DFT results

## C2 Ta1 Zr1 (I4$_{1}$/amd)
DFT-r2SCAN results
width of the energy window where the principal components of Re ε differ in sign: 0.00 eV
C* (CIE L*C*h): 11
color coordinate L*: 57.7
CIE a*: 3
b* color value (+ yellow, − blue): -10
minimum plasma frequency over polarization directions: 5.58 eV

## Cl1 Co2 La2 (P$\bar{6}$m2)
DFT-r2SCAN results
width of the energy window where the principal components of Re ε differ in sign: 0.00 eV
C* (CIE L*C*h): 5
color coordinate L*: 73.9
CIE a*: -3
b* color value (+ yellow, − blue): 4
minimum plasma frequency over polarization directions: 1.12 eV

## Mg1 N4 Ti3 (Cmmm)
DFT-r2SCAN results
width of the energy window where the principal components of Re ε differ in sign: 0.00 eV
C* (CIE L*C*h): 10
color coordinate L*: 51
CIE a*: 1
b* color value (+ yellow, − blue): -10
minimum plasma frequency over polarization directions: 4.97 eV

## Ga1 S3 Sc4 (I4/mmm)
DFT-r2SCAN results
width of the energy window where the principal components of Re ε differ in sign: 0.00 eV
C* (CIE L*C*h): 6
color coordinate L*: 71.3
CIE a*: 1
b* color value (+ yellow, − blue): 6
minimum plasma frequency over polarization directions: 3.13 eV

## In1 Sb1 Sn1 (Pnma)
r2SCAN+rVV10 results
width of the energy window where the principal components of Re ε differ in sign: 0.00 eV
C* (CIE L*C*h): 0.0
color coordinate L*: 92.1
CIE a*: 0.00
b* color value (+ yellow, − blue): 0.0
minimum plasma frequency over polarization directions: 5.66 eV

## L21 Co$_{2}$MnAl
DFT-r2SCAN results
width of the energy window where the principal components of Re ε differ in sign: 0.00 eV
C* (CIE L*C*h): 8
color coordinate L*: 74
CIE a*: 0.00
b* color value (+ yellow, − blue): -8
minimum plasma frequency over polarization directions: 2.31 eV

## Nb8Mo (Fmmm)
r2SCAN+rVV10 results
width of the energy window where the principal components of Re ε differ in sign: 0.00 eV
C* (CIE L*C*h): 3
color coordinate L*: 80
CIE a*: 2
b* color value (+ yellow, − blue): -2
minimum plasma frequency over polarization directions: 6.71 eV

## Al1 Si3 W2 (P4mm)
DFT-r2SCAN results
width of the energy window where the principal components of Re ε differ in sign: 0.00 eV
C* (CIE L*C*h): 3
color coordinate L*: 70.4
CIE a*: -1
b* color value (+ yellow, − blue): -3
ratio of the second-largest to the largest principal plasma energy: 1